According to DFT-r2SCAN, a Nb atom occupying a Hf lattice site (Nb_Hf) in tetragonal HfTiNiSi2 (space group No. 119) (1 of 5 replaced) has a lattice constant a of 3.712 Å, a lattice constant c of 10.98 Å, a mean distance from the doped site to its 16 nearest neighbours of 3.128 Å and a change in volume per atom of -0.605 %. At the DFT-r2SCAN level, a Sn atom occupying an As lattice site (Sn_As) in tetragonal SrFeRhAs2 (space group No. 119) (with 25% tin) shows a lattice constant a of 4.116 Å, a lattice constant c of 11.66 Å, a mean distance from the doped site to its 4 nearest neighbours of 2.558 Å and a change in volume per atom of 3.251 %. According to DFT-r2SCAN, LaAgMo2O8 (space group I-4) has a lattice constant a of 5.372 Å and a lattice constant c of 11.59 Å. According to DFT-r2SCAN, a Pb atom occupying an Al lattice site (Pb_Al) (next to 6 Al and 6 Nb) in tetragonal Nb3Al5 (space group No. 123) (1 of 20 replaced) has a lattice constant a of 3.979 Å, a lattice constant c of 8.364 Å, a mean distance from the doped site to its 12 nearest neighbours of 2.936 Å and a change in volume per atom of 1.834 %. According to r²SCAN+D3(BJ), a Sb atom occupying a S lattice site (Sb_S) (site 2 of 5) in monoclinic Sn2Pt2S5Se3 (space group No. 6) (1 of 10 replaced) has a lattice constant a of 6.431 Å, a lattice constant b of 3.657 Å, a lattice constant c of 11.53 Å, a mean distance from the doped site to its 3 nearest neighbours of 2.823 Å and a change in volume per atom of 1.282 %. According to DFT-r2SCAN, tetragonal Ru2CoAl2 (space group No. 139) has a lattice constant a of 3.080 Å, a lattice constant c of 14.02 Å, a density of 7.864 g/cm³, a mean distance to the nearest neighbour of 2.530 Å and a shortest distance between two atoms of 2.506 Å. At the DFT-r2SCAN level, BaTiBi3 (space group P63/mmc) shows a lattice constant a of 7.620 Å and a lattice constant c of 6.371 Å. According to DFT-r2SCAN, Tl substituting for In (9-fold site) in La3NiIn5 (space group P31m) (1 in 15) has a lattice constant a of 7.706 Å, a lattice constant c of 4.652 Å, a mean distance from the doped site to its 9 nearest neighbours of 3.245 Å and a change in volume per atom of 0.208 %. At the DFT-r2SCAN level, Ga substituting for Sn in Li2Sn2Se3 (space group P-1) (1 in 10) shows a lattice constant a of 4.260 Å, a lattice constant b of 6.674 Å, a lattice constant c of 7.024 Å, a mean distance from the doped site to its 5 nearest neighbours of 2.961 Å and a change in volume per atom of -1.963 %. According to DFT-r2SCAN, Ti2NbZn (space group I4/mmm) has a lattice constant a of 3.966 Å and a lattice constant c of 8.322 Å. According to DFT-r2SCAN, tetragonal Nb8Mn (space group No. 139) has a lattice constant a of 9.765 Å, a lattice constant c of 3.239 Å, a density of 8.584 g/cm³, a mean distance to the nearest neighbour of 2.757 Å and a shortest distance between two atoms of 2.722 Å. At the r²SCAN+rVV10 level, a Fe atom occupying a Sb lattice site (Fe_Sb) (site 2 of 4) in rhombohedral Sb4Te3 (space group No. 166) (1 of 32 replaced) shows a lattice constant a of 4.280 Å, a lattice constant c of 84.16 Å, a mean distance from the doped site to its 6 nearest neighbours of 2.866 Å and a change in volume per atom of -1.414 %. At the DFT-r2SCAN level, an Al atom occupying a Mn lattice site (Al_Mn) in Cu3Au-type MnPt3 (1 of 8 replaced) shows a lattice constant a of 3.906 Å, a mean distance from the doped site to its 12 nearest neighbours of 2.752 Å and a change in volume per atom of -0.126 %. According to DFT-r2SCAN, a K atom occupying an Y lattice site (K_Y) in tetragonal YVO4 (space group No. 141) (1 of 6 replaced) has a lattice constant a of 7.206 Å, a lattice constant c of 6.360 Å, a mean distance from the doped site to its 8 nearest neighbours of 2.543 Å and a change in volume per atom of 3.150 %. At the DFT-r2SCAN level, a Mo atom occupying a Ta lattice site (Mo_Ta) in tetragonal TaNb2Al (space group No. 123) (1 of 8 replaced) shows a lattice constant a of 3.385 Å, a lattice constant c of 6.057 Å, a mean distance from the doped site to its 14 nearest neighbours of 3.013 Å and a change in volume per atom of -0.418 %. At the r²SCAN+D3(BJ) level, a Bi atom occupying a Te lattice site (Bi_Te) (site 3 of 3) in trigonal HfZr2Se3Te3 (space group No. 156) (1 of 12 replaced) shows a lattice constant a of 3.843 Å, a lattice constant c of 19.67 Å, a mean distance from the doped site to its 3 nearest neighbours of 3.030 Å and a change in volume per atom of -0.194 %.